First-principles data

F$_{O}$ (site 2 of 4) in ZrVO$_4$ [C2/m, monoclinic] (6.25% F) was studied in r2SCAN, where its net spin moment of the cell equals 5 μB and its largest spin moment on one atom equals 1.585 μB. A vanadium substitutional on Si in Li$_2$CdSiS$_4$ [I-4, tetragonal] (1 in 4) was studied in PBEsol, where its net spin moment of the cell equals 1 μB and its largest spin moment on one atom equals 0.847 μB. Au substituting for Co in L10 CoPt [P4/mmm] (1 in 16) was studied in r2SCAN, where its net spin moment of the cell equals 37.1 μB and its largest spin moment on one atom equals 2.215 μB. Te$_{I}$ (next to 2 In, 1 Na and 3 Rb) in Rb$_2$NaInI$_4$ [P2/m, monoclinic] (1 in 16) was studied in vdW-DF-cx, where its net spin moment of the cell equals 1 μB and its largest spin moment on one atom equals 0.181 μB. Si$_{P}$ (6-fold site) in KP [P2$_1$2$_1$2$_1$, orthorhombic] (1 in 16) was studied in r2SCAN, where its net spin moment of the cell equals 1 μB and its largest spin moment on one atom equals 0.198 μB. In$_{Ti}$ in baddeleyite-type TiO$_2$ [P2$_1$/c, monoclinic] (1 in 8) was studied in HSE06 (remark: doubtful), where its net spin moment of the cell equals 0.251 μB and its largest spin moment on one atom equals 0.094 μB. Within WC, Rh$_{Cu}$ in 2H delafossite CuAlO$_2$ (25% Rh) (remark: doubtful) is found to have a net spin moment of the cell of 0.205 μB and a largest spin moment on one atom of 0.177 μB. Within PBEsol, Sb$_{S}$ (site 3 of 3) in MgCdSSe [P3m1, trigonal] (1 in 9) is found to have a net spin moment of the cell of 1 μB and a largest spin moment on one atom of 0.284 μB. Within LDA, H$_{i}^{0}$ in Sr$_2$SnS$_3$Se [Ama2, orthorhombic] (28-atom cell) is found to have a net spin moment of the cell of 1 μB and a largest spin moment on one atom of 0.235 μB. Cr substituting for Rh in L12 TaRh3 [Pm-3m] (1 in 24) was studied in HSE06 (remark: doubtful), where its net spin moment of the cell equals 2.151 μB. V$_{H}^{0}$ (site 3 of 3) in NaBH$_3$ [P-1, triclinic] (60-atom cell) was studied in r2SCAN, where its net spin moment of the cell equals 1 μB and its largest spin moment on one atom equals 0.115 μB. V$_{Ba}^{0}$ in Ba$_2$RuAlO$_6$ [Fm-3m, cubic] (30-atom cell) was studied in r2SCAN (remark: not the ground state; doubtful: two programs disagree under PBEsol), where its net spin moment of the cell equals 7.001 μB and its largest spin moment on one atom equals 1.808 μB. Zn$_{W}$ in tetragonal WO$_3$ [P4/ncc, tetragonal] (1 in 8) was studied in PBEsol (remark: doubtful: the cell isn't fully relaxed), where its net spin moment of the cell equals 3.952 μB and its largest spin moment on one atom equals 0.875 μB. Cd$_{Cu}$ in Ag$_3$CuF$_8$ [R-3m, rhombohedral] (1 in 4) was studied in r2SCAN+rVV10, where its net spin moment of the cell equals 3 μB and its largest spin moment on one atom equals 1.077 μB. Cd$_{Ge}$ in quartz-type GeO$_2$ (1 in 9) was studied in optB86b-vdW+U, where its net spin moment of the cell equals 2 μB and its largest spin moment on one atom equals 0.554 μB. P substituting for S (site 1 of 6) in Cd7ZnS8 [Amm2] (1 in 16) was studied in r2SCAN (remark: doubtful), where its net spin moment of the cell equals 0.333 μB and its largest spin moment on one atom equals 0.130 μB. Within TM, As$_{Te}$ (site 2 of 2) in Ba$_4$SeTe$_3$ [Pmmm, orthorhombic] (1 in 12) is found to have a net spin moment of the cell of 1 μB and a largest spin moment on one atom of 0.311 μB. Within r2SCAN, Co$_{Ga}$ in CaGaAlS$_4$ [C2/c, monoclinic] (1 in 6) is found to have a net spin moment of the cell of 4 μB and a largest spin moment on one atom of 2.574 μB. Ru substituting for Ta (site 1 of 2) in BiTaO4 [P-1] (1 in 4) was studied in BLYP, where its net spin moment of the cell equals 3 μB. Within r2SCAN+D3(BJ)-ATM, a vanadium substitutional on Ag in AgAlTe$_2$ [I-42d, tetragonal] (1 in 8) is found to have a net spin moment of the cell of 4 μB and a largest spin moment on one atom of 3.116 μB. Within SOGGA, Sc$_{Sr}$ (8-fold site) in SrHfO$_3$ [Cmcm, orthorhombic] (1 in 8) is found to have a net spin moment of the cell of 0.925 μB and a largest spin moment on one atom of 0.547 μB. Within r2SCAN+rVV10, a neutral Al vacancy (4-fold site) in Mg2Al3GaO8 [Cm] (56-atom cell) is found to have a net spin moment of the cell of 3 μB and a largest spin moment on one atom of 0.644 μB. Li$_{i}^{0}$ in NaAcTe$_2$ [R-3m, rhombohedral] (28-atom cell) was studied in HSE06 (remark: doubtful), where its net spin moment of the cell equals 1 μB. Within mBEEF, W$_{Ag}$ in 3R-AgInO$_2$ (1 in 7) (remark: doubtful: the moment doesn't fit the electron count, so bands are partly filled on this k-mesh) is found to have a net spin moment of the cell of 1.519 μB and a largest spin moment on one atom of 0.996 μB.